Simulation summary

r2SCAN run on HfB2 [P6/mmm], carbon in an interstitial position (C(i)), lowest-energy site, C coordinated by 2 B, C from CH4 with H2 released (remark: not checked against measurements) finished: solution energy (without zero-point energy) = 6.63 eV, solution energy (with zero-point energy) = 6.12 eV
rev-vdW-DF2//r2SCAN+rVV10 run on OH adsorbed on α-cristobalite SiO2(101) with 4.9 NH2 per nm², coverage 0.61 per nm², intact (remark: not checked against measurements; the surface is metastable, as it has a lower form; at best metastable, as a reacted form is lower in r2SCAN+rVV10) finished: adsorption energy (negative if bound) = -0.72 eV
rev-vdW-DF2 run on reaction AlH3(N(CH3)3)* → AlH2(N(CH3)3)* + H* on Al-terminated Al3Ta(110) precovered with 7.2 Cl per nm², supercell area of 1.4 nm² (remark: the layer has a lower arrangement that the search missed; the surface itself rearranges; may include a further rebuilding of the surface) finished: Al-H distance in the transition state (breaking bond) = 2.29 Å, magnitude of the transition state's imaginary frequency (rigid slab) = 373 cm-1, net Bader charge on the adsorbate in the transition state = -0.48 e, zero-point correction to the forward barrier = -0.04 eV
HSE06 on r2SCAN geometries run on Ag interstitial in a-ZrSiO4, average of the lowest-energy sites of the cells (remark: not checked against measurements; a learned potential made the glass) finished: transition level above valence band (+2/+1) = 0.48 eV
HSE06-D3(BJ)//r2SCAN+rVV10 with a ωB97M-V cluster correction run on Si(100)-(2×1) with a monolayer of hydrogen (one H on every dimerized Si), reaction Si-H* + Ti(OMe)4 → Si-Ti(OMe)3* + MeOH (ligand exchange on a hydrogen-ended surface), cell area 1.18 nm² (remark: not checked against measurements) finished: activation barrier (from the adsorbed state) = 1.35 eV, transition-state energy (relative to the separated reactants) = 0.74 eV, reverse barrier (from the adsorbed products) = 0.88 eV, overall barrier (largest rise from any state to a later one, desorption included) = 1.35 eV
PBEsol on r2SCAN geometries run on Ni interstitial in a-HfSiO4, Fermi level at the middle of the band gap (remark: not checked against measurements; a learned potential made the glass) finished: most stable charge state = 1 e
ωB97M-V//r2SCAN+rVV10 with a CCSD(T) cluster correction run on SH/H-terminated Ge(100)-(2×1), one of each per dimer, with all SH groups on the same side of the dimer row, reaction S-H* + InMe3 → S-InMe2* + CH4 (first ligand exchange), 1.28 nm² supercell (remark: r2SCAN+rVV10 missed its lab check on barriers) finished: activation barrier (from the adsorbed state) = 0.82 eV, transition-state energy (relative to the separated reactants) = 0.06 eV, reverse barrier (from the adsorbed products) = 2.36 eV, overall barrier (largest rise from any state to a later one, desorption included) = 0.82 eV
optB88-vdW//rev-vdW-DF2 run on dissociation of adsorbed CH3CH2OH into adsorbed CH2CH2OH and H on N(CH3)2-precovered Mo(110) (4.5 N(CH3)2 per nm²), supercell area of 1.12 nm² (remark: the same calculation in rev-vdW-DF2 missed its lab check on clean surfaces' barriers; the layer rearranges into a higher form than its reference, and a lower one may exist; it binds differently on the clean surface) finished: energy of the transition state less that on the clean surface, both relative to the gas = 0.81 eV
r2SCAN run on Ti2AlC [P63/mmc], vacancy-mediated migration of zirconium, Al-site substitutional–vacancy pair, vacancy also on the Al site (remark: not checked against measurements; an upper bound; activation energies built on it missed their lab check) finished: migration barrier (within the (001) plane) = 0.88 eV, top of the highest hop in which the guest moves (above the lowest guest-vacancy pair) = 0.54 eV
DD-r2SCAN run on ordered Hf0.5Zr0.5O2 [Pc], tungsten–vacancy complex (WHf–VO), atomically ordered alloy, global-minimum geometry for each charge state q (remark: the supercell may bias an open shell's anisotropy; not checked against measurements) finished: slope of the formation energy with tensile biaxial strain in the (001) plane (charge +3, Fermi level at the valence band top) = -31 meV/%, slope of the formation energy with tensile strain under uniaxial stress along [100] (charge +3, Fermi level at the valence band top) = -70 meV/%
RPBE run on Si at the Σ5 (001) twist boundary in face-centred cubic Al, one impurity atom per 0.80 nm² (remark: only its sign in r2SCAN was checked against measurements) finished: Rice-Wang change in the work of separation per solute atom (negative if embrittling) (solute at its most stable site on either fracture surface) = -0.11 eV
HISS run on monoclinic ZrO2, carbon in an interstitial position (C(i)), spin magnetic moments of 1 and 0 μB in charge states +1 and 0, respectively (remark: one charge is never the lowest (negative U); the host also self-traps holes; from an extrapolated curve; such barriers missed their lab check, and real ones can be far lower) finished: classical capture barrier from the configuration-coordinate curves (hole capture at charge 0) = 2.11 eV
ωB97M-V//ωB97X-D3(BJ) run on gaseous Ni(CO)2(NCMe), name: (acetonitrile)dicarbonylnickel finished: C 2p share of the extra electron's orbital in the relaxed anion = 52 %, O 2p share of the extra electron's orbital in the relaxed anion = 16 %, N 2p share of the extra electron's orbital in the relaxed anion = 10 %, Ni 3d share of the extra electron's orbital in the relaxed anion = 6 %, share of the extra electron's orbital in the relaxed anion that lies outside the free atoms' occupied shells = 13 %
harmonic transition-state theory on r2SCAN+rVV10//rev-vdW-DF2 run on the reaction SiICH2CHCH2* → CH2CHCH2* + SiI* on Co/Si-terminated CoSi2(110) (remark: the same calculation in rev-vdW-DF2 missed its lab check on barriers) finished: log10 of the backward rate constant in s⁻¹ (300 °C, per site at unit coverages) = 2.3
B3LYP-D4/C-PCM run on the first intermediate in the aqueous oxidation of the Ge-Si bond of Ge(SiH3)(OH)2-SiH3 (a cluster model of SiGe) by H2O2, no further explicit waters, etchant at 1 mol/L, multistep oxidation; at this point: adduct finished: Ge-Si distance (bond to the leaving group) = 2.400 Å
HSE06 run on O-site C with added H close to the a-HfO2/a-InGaZn4O7 interface, 0.2 Å deep in a-HfO2, measured from interface 1 (remark: one site in one model; the passivant doesn't stay bonded at the defect; this method missed its lab check) finished: isotropic C-13 hyperfine coupling of the atom with the most spin (charge state +2) = 86.3 MHz
r2SCAN run on baddeleyite-type HfO2, lanthanum–lithium complex (La(Hf)–Li(i)), lowest formation energy configuration for each q (remark: the supercell may bias an open shell's anisotropy; not checked against measurements) finished: lowest principal value of the elastic dipole (positive if it expands the crystal) (charge +1, Fermi level at the valence band top) = 17.1 eV, middle principal value of the elastic dipole (positive if it expands the crystal) (charge +1, Fermi level at the valence band top) = 25.9 eV, highest principal value of the elastic dipole (positive if it expands the crystal) (charge +1, Fermi level at the valence band top) = 33.4 eV
ωB97M(2) with measured sublimation enthalpies run on reaction Ni(acac)2(g) + 23 O3(g) → Ni(s) + 10 CO2(g) + 23 O2(g) + 7 H2O(g), acac: acetylacetonate (remark: the same calculation in ωB97M-V missed its lab check) finished: reaction enthalpy at 298 K = -91.90 eV
HSE06-D3(BJ)//r2SCAN+rVV10 run on GaF3(01-12) with one added GaF3 unit, reaction GaI* + F* + SiI4(g) → GaI2* + SiFI3(g) at the added Ga atom (originally bonded to 6 F), 2.01 nm² cell (remark: not checked against measurements) finished: reaction energy of the ligand's uptake = -0.95 eV
rev-vdW-DF2 run on the reaction Al(CH3)3* → Al(CH3)2* + CH3* on Al/Rh-terminated RhAl(110) precovered with 3.0 CH2CHCH2 per nm², 1.01 nm² cell (remark: this method missed its lab check on clean surfaces' barriers; the barrier may be too high, as the path starts above the reactants' lowest state; the saddle has no imaginary mode on a rigid slab; the layer rearranges into a higher form than its reference, and a lower one may exist) finished: activation barrier from the adsorbed reactant = 0.85 eV, reverse activation barrier from the separately adsorbed products = 1.32 eV, energy of the transition state relative to the gas-phase reactant = -0.32 eV
HSE06 (partly with r2SCAN force constants) + T-matrix and Boltzmann transport run on bixbyite In2O3 [Ia-3], boron at the oxygen position (BO), charge state +5, off-site B (interstitial–vacancy-like), free-carrier scattering neglected, defect concentration 1×10²⁰ cm⁻³ (remark: the same calculation in r2SCAN missed its lab check on dopants that give free carriers; the defect's scattering is probably a little low) finished: lattice thermal conductivity at 200 K = 12.0 W/(m K), lattice thermal conductivity at 400 K = 6.71 W/(m K), lattice thermal conductivity at 600 K = 4.96 W/(m K)
PBEsol ΔSCF on r2SCAN geometries run on non-crystalline HfO2 confined between the (001) faces of two Ti3AlC electrodes, Al atom (bonded to 1 O at 1.90 Å and 7 Ti at 2.61 to 3.11 Å; 3.2 Å from the defect's centre; in the electrode's outer plane) at Al on Hf's site (2.9 Å into the amorphous HfO2 from the electrode's outer plane) in a stack (remark: atoms' shifts narrowly missed their lab check; one small model of the interface; includes a wider rearrangement of the stack; the stack's own moments are left out) finished: core-level Al 2p binding energy (from the Fermi level, calibrated to one measured line) = 72.78 eV
r2SCAN+rVV10 on rescaled rev-vdW-DF2 geometries run on near-surface O migration away from the bulk at stepped Rh(211), O_sub → O_ads between lowest-energy sites, starting depth ≤ 2.15 Å, weakest-bound of 7 adatoms per cell (9.9 nm⁻²), the rest coadsorbed (remark: not checked against measurements; the slab may have a lower magnetic state; metastable, as a structure with another adatom moved lies lower; the saddle leads to a state with another adatom moved) finished: overall barrier (without zero-point energy) = 0.01 eV
HSE06 run on interstitial H near the interface of HfO2 on Ga-terminated GaAs(001), 0.1 Å into the GaAs from interface 2, the lower cation-terminated (001) face of GaAs against HfO2, bonded to 1 O at charge +1, bonded to 1 Ga + 1 Hf at charge -1 (remark: one site in one model; the H stays a proton, with its electrons on the stack's own atoms; this method missed its lab check) finished: isotropic Ga-69 hyperfine coupling of the atom with the most spin (charge state 0) = 2534.5 MHz